Computed values

| Formula | Symmetry | Case | Method | Remark | Sc-rich equilibrium activation enthalpy of diffusion via V_Sc, with its most stable site as the zero of energy [eV] | Activation energy for Sc-vacancy-mediated diffusion at equilibrium under Al-rich conditions, referenced to the most stable site [eV] |
|---|---|---|---|---|---|---|
| AlSc | Pm$\bar{3}$m | Fe impurity, chemical-potential range limited by precipitation of the pure elements or by vacancies forming spontaneously, without other compounds as competing phases | optB86b-vdW on r²SCAN geometries | the same calculation in r2SCAN missed its lab check; may not be converged with the cell's size; this route is in doubt | 4.21 | 1.43 |